Relaxed structures from a DFT study of these cases:
- a regular Si-Si bond with added F near the interface of SiO2 on Si0.5Ge0.5(001) strained to Si
- a regular Si-Si bond near the interface of SiO2 on Si0.5Ge0.5(001) strained to Si

They can include metastable forms and reference structures, such as a clean host or a free molecule. Learned potentials proposed many of the starting structures, and made any amorphous part.

A periodic cell (FGe44H6O69Si89, charge +1), relaxed in r2SCAN:
209
Lattice="10.8886 0 0 0 10.8886 0 0.5626 0.159 30.5215" pbc="T T T"
O 2.877 8.153 0.14
O 8.391 2.662 0.257
Si 4.409 4.14 0.627
Si 1.703 7.079 0.586
Si 3.949 9.314 0.625
Si 1.326 1.236 0.705
Si 9.15 9.094 0.749
Si 7.296 1.534 0.761
Si 9.457 3.778 0.845
Si 7.511 7.341 0.761
Si 2.812 5.389 1.868
Ge 5.633 8.225 1.944
Ge 5.734 2.796 2.046
Si 8.323 5.492 2
Ge 0.152 8.226 1.965
Si 2.825 10.877 1.998
Si 8.292 10.815 2.118
Ge 0.119 2.629 2.179
Ge 4.216 6.761 3.304
Ge 4.23 1.388 3.356
Si 1.545 4.081 3.396
Ge 9.725 6.79 3.429
Si 1.505 9.552 3.425
Si 7.032 4.156 3.473
Si 6.891 9.55 3.485
Ge 9.632 1.261 3.559
Si 2.891 8.176 4.739
Si 2.904 2.766 4.788
Ge 5.568 5.433 4.83
Si 8.321 8.192 4.795
Si 8.335 2.764 4.855
Ge 0.184 5.396 4.852
Ge 0.163 10.808 4.926
Ge 5.544 10.899 4.868
Ge 1.563 1.385 6.222
Ge 6.975 1.396 6.245
Si 4.207 4.088 6.237
Ge 1.582 6.82 6.211
Ge 6.986 6.823 6.221
Si 4.168 9.513 6.217
Si 9.676 4.07 6.259
Si 9.63 9.488 6.269
Si 2.884 5.431 7.64
Si 8.311 5.41 7.622
Ge 0.164 8.172 7.641
Ge 5.592 8.217 7.629
Si 2.852 10.857 7.625
Si 8.312 10.873 7.635
Ge 0.178 2.75 7.663
Ge 5.6 2.779 7.656
Ge 4.192 1.366 9.011
Ge 9.661 6.771 9.03
Si 1.525 9.532 9.046
Si 6.977 9.552 9.038
Ge 9.647 1.363 9.063
Si 1.562 4.093 9.052
Si 6.994 4.101 9.065
Ge 4.218 6.817 9.059
Si 2.905 2.763 10.443
Si 8.311 8.172 10.396
Ge 5.588 10.902 10.419
Si 8.321 2.767 10.477
Ge 5.612 5.426 10.477
Ge 11.045 5.391 10.454
Si 2.871 8.218 10.453
Ge 11.036 10.853 10.469
Ge 1.572 1.374 11.839
Ge 1.553 6.784 11.847
Si 9.609 9.493 11.81
Si 4.224 9.581 11.824
Ge 6.921 1.412 11.871
Si 4.231 4.085 11.879
Si 9.67 4.088 11.893
Ge 7.018 6.819 11.876
Ge 10.973 8.137 13.205
Ge 5.59 8.239 13.21
Si 8.21 10.794 13.165
Ge 11.087 2.748 13.262
Si 2.91 5.417 13.271
Si 8.351 5.437 13.312
Si 2.955 10.94 13.258
Ge 5.584 2.812 13.379
Si 1.597 9.444 14.443
Ge 9.533 1.304 14.482
Ge 4.266 6.854 14.646
Si 1.593 4.085 14.683
Si 6.901 9.551 14.682
Ge 4.191 1.436 14.84
Si 7.023 4.161 14.771
Ge 9.672 6.801 14.78
Si 11.166 10.921 15.55
Si 8.369 2.676 16.024
Si 2.808 8.187 15.99
Ge 11.122 5.389 16.119
Si 8.211 8.199 16.087
Ge 5.788 5.696 16.156
Ge 5.601 10.886 16.185
Si 3.024 3.02 16.259
O 1.123 1.042 16.464
F 10.671 9.992 17.026
Si 10.079 3.623 17.299
Si 7.265 1.175 17.438
Si 4.186 4.643 17.424
Si 1.778 6.628 17.416
Si 3.982 9.604 17.393
Si 0.819 2.032 17.739
Si 9.133 9.554 17.661
O 2.315 2.671 17.766
Ge 6.929 7.13 17.819
O 3.021 5.694 17.954
O 8.389 10.947 17.968
H 3.066 10.562 18.076
O 6.717 2.005 18.723
O 4.961 4.017 18.711
H 9.636 3.985 18.654
O 0.995 7.314 18.676
Si 5.332 8.527 18.926
O 0.358 1.131 19.003
O 9.683 8.836 18.989
Si 6.266 3.394 19.429
O 7.519 4.43 19.446
O 9.615 6.268 19.556
Si 10.571 7.58 19.577
Si 8.008 5.963 19.709
O 5.949 9.817 19.752
O 4.75 7.494 20.061
Si 10.963 1.162 20.606
O 5.838 3.076 20.93
O 9.372 1.104 20.968
O 11.059 8.044 21.038
O 0.708 2.539 21.13
O 0.739 10.693 21.215
O 4.675 0.747 21.331
O 7.725 6.305 21.274
Si 5.666 10.366 21.264
O 3.264 2.916 21.566
Si 4.559 7.628 21.676
Si 4.722 2.298 21.799
O 1.592 4.925 21.894
Si 10.977 9.393 21.946
O 7.082 10.836 21.85
O 3.029 7.233 22.008
Si 8.632 0.225 22.133
Si 1.775 3.304 22.073
O 4.953 9.153 22.077
O 9.404 9.692 22.206
O 5.506 6.621 22.497
Si 7.006 6.076 22.722
Si 2.323 6.029 22.832
O 7.002 4.513 23.157
O 5.231 2.481 23.323
O 0.849 9.145 23.336
O 8.751 0.995 23.537
O 1.459 2.793 23.568
O 3.471 5.204 23.619
O 1.331 6.644 23.94
O 7.689 6.942 23.902
Si 6.224 3.473 24.143
H 1.901 3.193 24.325
Si 0.676 8.016 24.486
O 10.014 7.727 24.728
Si 8.126 1.198 25.011
O 7.232 2.549 24.996
O 5.354 4.357 25.18
Si 3.927 5.104 25.16
Si 8.593 7.196 25.224
O 7.236 10.777 25.41
O 2.761 4.19 25.823
O 4.05 6.57 25.816
O 1.347 8.524 25.845
O 9.365 1.417 26.023
O 8.751 5.791 26.027
O 7.982 8.343 26.197
O 5.465 8.82 26.192
H 2.794 10.554 26.304
Si 6.91 9.54 26.42
O 0.794 2.665 26.673
Si 4.572 7.656 26.905
Si 2.151 9.401 26.944
Si 2.067 3.546 27.132
Si 10.19 2.217 27.153
O 9.392 3.592 27.499
Si 9.004 5.172 27.505
O 3.29 8.401 27.561
O 3.161 2.603 27.851
O 5.322 4.154 27.924
O 6.941 10.168 27.919
O 5.449 6.833 28.001
O 1.664 4.76 28.109
O 1.125 9.94 28.076
O 10.222 6.021 28.191
O 5.427 1.454 28.254
O 7.64 5.346 28.349
O 10.377 1.172 28.384
Si 4.611 2.82 28.526
Si 6.052 5.45 28.595
Si 6.193 0.228 28.996
Si 0.615 5.529 29.061
Si 11.045 10.751 29.085
O 9.93 9.734 29.693
O 1.43 6.728 29.781
O 5.127 10.212 29.819
H 7.772 7.269 29.853
O 7.28 0.905 29.977
O 4.46 3.122 30.114
O 10.937 4.474 30.136
H 2.45 2.295 30.221
O 5.768 5.393 30.2
O 0.967 0.319 30.404

A periodic cell (FGe44H6O69Si89, charge +1), relaxed in r2SCAN:
209
Lattice="10.8886 0 0 0 10.8886 0 0.5626 0.159 30.5215" pbc="T T T"
O 2.859 8.171 0.107
O 8.378 2.685 0.25
Si 1.681 7.105 0.56
Si 3.926 9.336 0.596
Si 1.305 1.255 0.694
Si 4.395 4.149 0.662
Si 7.505 7.355 0.746
Si 9.142 9.101 0.744
Si 7.287 1.559 0.761
Si 9.44 3.799 0.842
Si 2.793 5.416 1.851
Ge 5.625 8.252 1.904
Si 8.316 5.512 1.989
Ge 0.152 8.25 1.952
Si 2.818 10.897 1.972
Ge 5.741 2.815 2.057
Si 8.298 10.837 2.097
Ge 0.12 2.664 2.16
Ge 4.233 1.396 3.33
Ge 4.22 6.786 3.268
Si 1.547 4.105 3.376
Ge 9.736 6.802 3.402
Si 1.515 9.573 3.403
Si 6.894 9.567 3.446
Ge 9.644 1.282 3.53
Si 7.044 4.178 3.467
Si 2.919 2.788 4.749
Si 2.909 8.201 4.708
Si 8.336 8.216 4.747
Ge 5.559 0.028 4.832
Si 8.358 2.784 4.83
Ge 0.198 5.42 4.826
Ge 5.58 5.468 4.797
Ge 0.184 10.84 4.89
Ge 1.591 1.409 6.183
Ge 6.997 1.409 6.203
Si 4.229 4.107 6.188
Si 9.704 4.089 6.226
Ge 1.607 6.839 6.171
Ge 7.015 6.852 6.175
Si 4.195 9.532 6.181
Si 9.654 9.509 6.211
Ge 0.217 2.776 7.621
Ge 5.631 2.805 7.598
Si 2.916 5.449 7.588
Si 8.347 5.445 7.569
Ge 0.195 8.206 7.579
Ge 5.633 8.245 7.584
Si 2.89 10.888 7.578
Si 8.346 10.886 7.578
Ge 4.238 1.393 8.959
Ge 9.689 1.37 8.992
Si 1.607 4.115 9.006
Si 7.032 4.13 8.99
Ge 4.268 6.828 8.99
Ge 9.706 6.809 8.97
Si 1.566 9.553 8.979
Si 7.029 9.571 8.992
Ge 5.657 0.056 10.355
Si 2.957 2.787 10.394
Si 8.377 2.802 10.374
Ge 0.219 5.448 10.383
Ge 5.655 5.439 10.413
Si 2.936 8.243 10.362
Si 8.355 8.183 10.354
Ge 0.193 10.869 10.397
Si 9.671 9.508 11.746
Si 4.298 9.594 11.722
Ge 1.621 1.382 11.761
Ge 6.987 1.486 11.787
Si 4.29 4.107 11.832
Si 9.726 4.124 11.77
Ge 1.654 6.814 11.773
Ge 7.063 6.808 11.824
Ge 0.274 2.829 13.126
Ge 11.088 8.169 13.118
Ge 5.641 8.252 13.128
Si 3.033 10.941 13.141
Si 8.315 10.899 13.051
Si 8.385 5.379 13.231
Si 3.01 5.466 13.229
Ge 5.66 2.86 13.34
Ge 9.659 1.426 14.36
Si 1.71 9.495 14.381
Si 6.972 9.635 14.504
Si 1.665 4.109 14.581
Ge 9.785 6.71 14.598
Ge 4.358 6.897 14.646
Ge 4.256 1.416 14.712
Si 7.104 4.155 14.805
Si 11.098 10.845 15.434
Si 8.556 8.412 15.682
F 10.029 9.568 15.817
Si 8.392 2.549 16.025
Si 2.805 8.161 15.962
Si 3.059 2.959 16.114
Ge 11.15 5.311 16.056
Ge 5.605 10.845 16.085
Ge 5.952 5.827 16.202
O 0.586 0.437 16.916
Si 10.103 3.53 17.241
Si 4.27 4.605 17.34
Si 3.971 9.61 17.325
Si 7.241 0.995 17.45
O 2.257 2.331 17.433
Si 1.789 6.544 17.375
Si 0.735 1.833 17.75
O 3.058 5.606 17.861
Si 8.347 8.931 17.907
H 3.074 10.648 17.9
O 8.077 10.563 18.001
Ge 6.771 7.185 18.298
O 5.016 3.926 18.619
H 9.671 3.972 18.578
O 6.755 1.912 18.708
O 1.007 7.111 18.686
O 9.731 8.667 18.737
Si 5.034 8.541 19.082
O 0.46 1.36 19.252
Si 6.258 3.277 19.434
Si 10.544 7.474 19.5
O 7.508 4.316 19.577
O 9.565 6.168 19.577
Si 7.984 5.848 19.879
O 5.717 9.798 19.898
O 4.198 7.674 20.178
Si 10.887 1.181 20.781
O 5.707 2.931 20.89
O 10.998 8.029 20.944
O 9.269 1.053 20.989
O 0.638 10.668 21.311
O 7.822 6.208 21.449
Si 5.526 10.328 21.426
O 4.501 0.676 21.51
O 0.513 2.501 21.525
O 3.136 2.896 21.578
Si 4.586 2.258 21.838
Si 4.362 7.636 21.797
Si 10.866 9.315 21.925
O 6.968 10.831 21.924
Si 8.542 0.153 22.144
O 1.497 4.882 22.112
O 9.276 9.594 22.141
Si 1.712 3.263 22.277
O 5.422 6.534 22.31
O 2.886 7.254 22.303
O 4.899 9.095 22.279
Si 6.89 6.033 22.767
Si 2.227 5.983 23.048
O 6.889 4.47 23.182
O 0.706 9.002 23.324
O 5.103 2.494 23.351
O 8.757 0.879 23.564
O 3.454 5.178 23.731
O 1.615 2.734 23.792
O 7.418 6.92 24.013
Si 6.148 3.419 24.172
O 1.229 6.552 24.177
H 2.094 3.176 24.503
Si 0.508 7.956 24.541
O 9.83 7.666 24.673
Si 8.105 1.141 25.015
O 7.185 2.469 24.953
O 5.343 4.292 25.27
Si 3.933 5.066 25.261
Si 8.436 7.153 25.257
O 7.214 10.727 25.428
O 2.76 4.159 25.911
O 4.07 6.542 25.881
O 1.099 8.555 25.905
O 9.328 1.417 26.035
O 8.651 5.744 26.036
H 2.705 10.493 26.2
O 7.896 8.295 26.277
O 5.392 8.852 26.263
Si 6.86 9.529 26.466
O 0.74 2.679 26.748
Si 2.042 9.4 26.917
Si 4.509 7.672 26.957
Si 10.126 2.219 27.183
Si 2.023 3.54 27.205
O 9.307 3.582 27.527
Si 8.933 5.162 27.52
O 3.168 8.379 27.526
O 3.108 2.594 27.933
O 6.927 10.197 27.944
O 5.228 4.211 27.97
O 1.641 4.791 28.137
O 5.38 6.887 28.089
O 1.117 10.021 28.091
O 5.423 1.505 28.25
O 10.168 6.017 28.172
O 10.293 1.18 28.419
O 7.576 5.364 28.371
Si 4.574 2.843 28.565
Si 5.994 5.489 28.64
Si 6.167 0.267 28.997
Si 0.568 5.563 29.056
Si 11.002 10.776 29.101
O 9.914 9.718 29.683
O 1.37 6.775 29.77
H 7.787 7.279 29.834
O 5.078 10.253 29.792
O 7.247 0.928 29.992
O 10.906 4.505 30.131
H 2.42 2.286 30.185
O 4.457 3.117 30.16
O 5.75 5.411 30.247
O 0.898 0.347 30.436

A periodic cell (FGe44H6O69Si89, charge +1), relaxed in r2SCAN:
209
Lattice="10.8886 0 0 0 10.8886 0 0.5626 0.159 30.5215" pbc="T T T"
O 0.246 0.161 0
O 2.843 8.12 0.136
O 8.372 2.626 0.249
Si 1.67 7.048 0.583
Si 3.909 9.286 0.618
Si 1.283 1.206 0.72
Si 4.36 4.105 0.654
Si 7.468 7.304 0.723
Si 9.103 9.056 0.707
Si 7.268 1.515 0.765
Si 9.443 3.744 0.82
Si 2.764 5.357 1.867
Ge 0.098 8.186 1.937
Ge 5.596 8.184 1.912
Ge 5.692 2.748 2.043
Si 8.284 5.45 1.955
Si 2.779 10.829 1.993
Si 8.255 10.768 2.091
Ge 0.097 2.617 2.175
Ge 4.191 1.331 3.339
Ge 4.181 6.721 3.275
Si 1.51 4.049 3.397
Si 7.002 4.11 3.439
Ge 9.679 6.735 3.394
Si 1.455 9.496 3.401
Ge 9.604 1.211 3.518
Si 6.852 9.499 3.455
Si 2.84 8.115 4.705
Si 2.859 2.704 4.762
Si 8.293 2.699 4.81
Ge 0.127 5.345 4.832
Ge 5.523 5.373 4.782
Si 8.265 8.122 4.757
Ge 5.497 10.832 4.841
Ge 0.11 10.746 4.892
Ge 1.515 1.313 6.18
Ge 6.935 1.328 6.203
Si 4.17 4.025 6.19
Si 9.625 3.994 6.219
Ge 6.93 6.745 6.179
Ge 1.533 6.76 6.178
Si 4.116 9.44 6.178
Si 9.573 9.415 6.218
Ge 5.551 2.707 7.602
Ge 11.006 2.659 7.614
Si 8.244 5.319 7.57
Si 2.833 5.352 7.586
Ge 5.526 8.125 7.581
Ge 10.988 8.103 7.591
Si 2.792 10.775 7.577
Si 8.25 10.781 7.587
Ge 4.143 1.284 8.937
Ge 9.602 1.248 9.005
Si 1.51 4.003 8.979
Si 6.945 4.001 9.026
Ge 4.152 6.73 9.018
Ge 9.589 6.689 8.953
Si 6.91 9.449 8.979
Si 1.456 9.456 8.996
Ge 10.968 5.294 10.344
Si 8.253 8.078 10.336
Ge 5.504 10.789 10.338
Si 8.26 2.615 10.413
Si 2.841 2.657 10.362
Ge 5.559 5.34 10.42
Si 2.769 8.119 10.394
Ge 10.98 10.757 10.448
Si 4.101 9.507 11.742
Ge 6.877 1.22 11.799
Ge 1.53 1.288 11.803
Si 9.637 3.948 11.764
Si 4.169 3.97 11.776
Ge 1.414 6.691 11.765
Ge 6.964 6.734 11.82
Si 9.551 9.373 11.773
Si 2.79 5.305 13.103
Ge 5.495 8.197 13.088
Ge 5.516 2.63 13.218
Ge 11.045 2.67 13.205
Si 8.323 5.264 13.157
Ge 10.849 7.995 13.21
Si 8.153 10.622 13.162
Si 2.852 10.823 13.252
Ge 9.515 1.201 14.401
Ge 4.125 6.746 14.401
Si 6.966 3.961 14.536
Si 1.463 9.335 14.458
Si 1.557 4.034 14.615
Ge 9.526 6.582 14.747
Si 6.821 9.354 14.685
Ge 4.195 1.309 14.769
Si 10.893 10.661 15.614
Ge 5.836 5.676 15.717
Si 8.351 2.604 15.902
Si 7.522 7.388 15.873
Si 2.812 8.088 15.884
Si 3.072 2.97 16.118
Ge 11.117 5.329 16.119
Ge 5.654 10.841 16.198
F 9.761 9.524 16.526
O 0.69 0.465 16.878
Si 10.07 3.508 17.211
Si 4.333 4.676 17.257
Si 3.99 9.514 17.289
Si 1.846 6.58 17.376
Si 7.325 1.227 17.476
O 2.272 2.403 17.468
Si 0.76 1.858 17.731
O 3.117 5.635 17.815
H 3.022 10.425 17.961
O 8.468 0.172 18.105
Si 8.956 9.526 18.125
Ge 7.402 7.796 18.219
H 9.575 3.882 18.552
O 5.137 4.144 18.558
O 6.902 2.203 18.712
O 1.258 7.263 18.741
Si 5.349 8.697 18.961
O 10.247 9.101 18.983
O 0.503 1.33 19.218
Si 6.411 3.6 19.383
O 7.598 4.73 19.428
O 9.828 6.471 19.636
Si 10.884 7.716 19.634
O 5.723 10.104 19.727
Si 8.219 6.195 19.828
O 4.834 7.63 20.093
Si 11.036 1.329 20.781
O 5.904 3.279 20.867
O 9.43 1.221 21.049
O 0.448 8.188 21.106
O 0.705 2.721 21.336
Si 5.641 10.548 21.287
O 4.713 0.957 21.43
O 7.964 6.414 21.412
O 0.821 10.877 21.419
O 3.324 3.147 21.496
Si 4.658 7.761 21.71
Si 4.781 2.536 21.771
O 7.134 10.902 21.757
O 1.643 5.084 22.018
Si 11.068 9.513 22.023
Si 8.669 0.261 22.126
O 3.145 7.35 22.076
O 5.001 9.301 22.108
O 9.454 9.725 22.114
Si 1.871 3.467 22.157
O 5.649 6.761 22.486
Si 7.132 6.212 22.796
Si 2.432 6.17 22.923
O 7.117 4.653 23.242
O 5.27 2.725 23.295
O 0.806 9.267 23.476
O 8.756 0.939 23.576
O 1.719 2.882 23.645
O 3.586 5.322 23.681
O 1.477 6.798 24.048
O 7.752 7.096 23.99
Si 6.301 3.603 24.18
H 2.181 3.283 24.391
Si 0.736 8.115 24.609
O 10.111 7.701 24.892
Si 8.117 1.208 25.029
O 7.264 2.585 24.976
Si 3.991 5.153 25.23
O 5.446 4.459 25.256
Si 8.644 7.258 25.33
O 7.195 10.815 25.444
O 2.829 4.184 25.83
O 4.031 6.592 25.939
O 1.409 8.656 25.949
O 9.354 1.411 26.043
O 8.691 5.823 26.091
O 5.51 8.795 26.213
O 8.059 8.43 26.285
Si 6.921 9.57 26.458
H 2.886 10.654 26.455
O 0.786 2.674 26.639
Si 4.606 7.682 26.988
Si 2.055 3.554 27.108
Si 2.231 9.491 27.061
Si 10.194 2.22 27.154
O 9.393 3.593 27.497
Si 8.971 5.16 27.544
O 3.361 8.47 27.658
O 3.112 2.602 27.864
O 5.254 4.171 27.959
O 1.623 4.783 28.05
O 6.912 10.191 27.952
O 5.485 6.849 28.074
O 10.174 6.022 28.235
O 1.204 9.997 28.203
O 5.38 1.464 28.263
O 10.393 1.183 28.389
O 7.612 5.269 28.403
Si 4.556 2.822 28.547
Si 6.03 5.433 28.647
Si 6.14 0.239 29.012
Si 0.591 5.509 29.053
Si 11.013 10.762 29.13
O 9.887 9.708 29.652
O 1.412 6.699 29.771
H 7.721 7.243 29.816
O 5.071 10.215 29.822
O 7.232 0.909 29.983
O 4.391 3.105 30.134
O 10.943 4.419 30.111
H 2.402 2.176 30.161
O 5.739 5.36 30.247

A periodic cell (FGe44H6O69Si89, net moment 1 μB), relaxed in r2SCAN:
209
Lattice="10.8886 0 0 0 10.8886 0 0.5626 0.159 30.5215" pbc="T T T"
O 2.848 8.16 0.124
O 8.366 2.67 0.251
Si 4.394 4.137 0.639
Si 1.672 7.087 0.573
Si 3.918 9.323 0.612
Si 1.297 1.262 0.708
Si 7.487 7.354 0.748
Si 9.127 9.104 0.735
Si 7.274 1.545 0.768
Si 9.428 3.793 0.834
Si 2.784 5.394 1.851
Ge 5.607 8.236 1.928
Si 8.295 5.503 1.989
Ge 0.127 8.233 1.953
Si 2.794 10.882 1.986
Ge 5.715 2.798 2.056
Si 8.274 10.821 2.11
Ge 0.093 2.655 2.173
Ge 4.206 1.384 3.348
Ge 4.193 6.765 3.286
Si 1.526 4.094 3.39
Ge 9.703 6.794 3.418
Si 1.481 9.554 3.414
Ge 9.613 1.27 3.545
Si 7.014 4.164 3.469
Si 6.87 9.555 3.472
Si 2.868 8.176 4.724
Si 2.881 2.767 4.773
Si 8.316 2.766 4.844
Ge 0.163 5.403 4.843
Ge 5.544 5.438 4.814
Si 8.299 8.196 4.782
Ge 0.14 10.813 4.909
Ge 5.523 10.899 4.859
Ge 1.544 1.383 6.203
Ge 6.957 1.396 6.233
Si 4.188 4.084 6.219
Si 9.658 4.067 6.244
Ge 1.564 6.821 6.201
Ge 6.965 6.825 6.201
Si 4.148 9.507 6.2
Si 9.611 9.491 6.255
Ge 0.157 2.74 7.642
Ge 5.579 2.776 7.64
Si 2.866 5.422 7.623
Si 8.291 5.411 7.596
Ge 0.146 8.176 7.625
Ge 5.572 8.211 7.612
Si 2.831 10.851 7.603
Si 8.29 10.871 7.625
Ge 4.173 1.352 8.985
Ge 9.639 1.352 9.049
Si 1.54 4.08 9.028
Si 6.98 4.101 9.039
Ge 4.205 6.803 9.04
Ge 9.636 6.774 9.002
Si 1.514 9.528 9.033
Si 6.952 9.543 9.021
Si 2.879 2.738 10.412
Si 8.309 2.767 10.445
Ge 11.022 5.39 10.412
Si 2.863 8.204 10.432
Si 8.29 8.169 10.377
Ge 5.553 10.882 10.402
Ge 5.605 5.423 10.46
Ge 11.019 10.833 10.462
Ge 1.566 1.346 11.827
Ge 6.916 1.392 11.814
Si 4.211 4.064 11.828
Ge 1.523 6.779 11.807
Si 9.589 9.47 11.804
Si 4.206 9.55 11.827
Si 9.653 4.1 11.855
Ge 7.004 6.822 11.869
Si 8.206 10.81 13.138
Ge 11.067 2.748 13.197
Si 2.896 5.412 13.202
Ge 10.959 8.109 13.199
Ge 5.603 8.246 13.233
Ge 5.576 2.784 13.3
Si 8.351 5.448 13.296
Si 2.902 10.867 13.264
Ge 9.576 1.302 14.429
Si 1.494 9.445 14.506
Si 1.58 4.073 14.593
Ge 4.227 6.833 14.597
Ge 4.229 1.356 14.739
Si 6.998 4.14 14.685
Si 6.949 9.559 14.701
Ge 9.656 6.802 14.815
Si 10.718 10.541 15.639
Si 8.325 2.654 15.922
Si 2.743 8.115 15.96
Si 2.961 2.857 16.082
Ge 11.113 5.318 16.09
Ge 5.729 5.621 16.062
Si 8.291 8.292 16.17
Ge 5.613 10.867 16.2
O 0.382 0.299 17.026
Si 10.048 3.518 17.212
O 2.138 2.16 17.336
Si 4.174 4.447 17.293
Si 3.904 9.58 17.309
Si 7.32 1.182 17.435
Si 1.81 6.484 17.408
Si 0.613 1.75 17.709
Ge 6.805 7.106 17.723
O 8.525 0.166 17.947
O 3.034 5.493 17.853
H 2.979 10.551 17.951
Si 8.915 9.477 18.063
O 4.976 3.867 18.583
H 9.615 3.936 18.56
O 10.364 8.953 18.592
O 6.827 2.003 18.751
O 1.176 7.003 18.815
Si 5.2 8.524 18.879
O 0.457 1.456 19.272
Si 6.288 3.388 19.392
O 7.493 4.482 19.426
O 9.543 6.464 19.385
F 8.069 9.039 19.376
Si 10.717 7.603 19.46
Si 7.965 6.047 19.618
O 5.659 9.884 19.701
O 4.662 7.487 20.039
Si 10.912 1.218 20.785
O 5.78 3.104 20.884
O 9.298 1.065 20.986
O 11.039 8.057 20.977
O 7.746 6.349 21.216
Si 5.545 10.37 21.243
O 0.682 10.702 21.279
O 4.616 0.785 21.408
O 0.546 2.506 21.577
O 3.193 2.94 21.561
Si 4.505 7.621 21.653
Si 4.673 2.354 21.788
O 7.009 10.753 21.787
Si 10.925 9.365 21.929
O 2.993 7.193 22.03
Si 8.548 0.148 22.106
O 1.526 4.893 22.085
O 4.854 9.152 22.07
O 9.345 9.63 22.198
Si 1.769 3.281 22.27
O 5.509 6.643 22.446
Si 7.021 6.12 22.654
Si 2.321 6.024 22.921
O 7.022 4.559 23.116
O 5.197 2.587 23.306
O 0.798 9.098 23.319
O 8.667 0.913 23.518
O 3.513 5.224 23.668
O 1.711 2.762 23.793
O 7.695 6.981 23.854
Si 6.241 3.534 24.108
O 1.389 6.663 24.068
H 2.211 3.215 24.479
Si 0.668 8.033 24.522
O 10.019 7.698 24.783
O 7.24 2.579 24.942
Si 8.099 1.208 24.989
O 5.424 4.418 25.196
Si 3.981 5.131 25.201
Si 8.561 7.209 25.202
O 7.187 10.826 25.456
O 2.836 4.202 25.887
O 4.065 6.598 25.853
O 1.321 8.63 25.855
O 9.368 1.443 25.966
O 8.669 5.802 26.015
O 7.95 8.37 26.164
O 5.437 8.858 26.238
Si 6.89 9.565 26.436
H 2.831 10.598 26.366
O 0.788 2.699 26.686
Si 4.558 7.684 26.947
Si 2.15 9.449 26.972
Si 10.173 2.235 27.119
Si 2.069 3.561 27.156
O 9.357 3.6 27.461
Si 8.966 5.178 27.48
O 3.259 8.412 27.587
O 3.137 2.597 27.888
O 5.286 4.173 27.935
O 6.946 10.168 27.947
O 5.436 6.857 28.041
O 1.659 4.781 28.12
O 10.2 6.024 28.146
O 1.13 9.985 28.109
O 5.424 1.465 28.241
O 10.335 1.182 28.348
O 7.619 5.343 28.356
Si 4.599 2.822 28.536
Si 6.034 5.459 28.612
Si 6.176 0.237 28.999
Si 0.581 5.545 29.044
Si 11.009 10.785 29.084
O 9.903 9.751 29.68
O 1.381 6.75 29.771
H 7.752 7.28 29.839
O 5.091 10.227 29.805
O 7.25 0.916 29.988
O 4.466 3.109 30.126
O 10.89 4.49 30.111
H 2.437 2.309 30.223
O 5.758 5.39 30.215
O 0.895 0.379 30.413
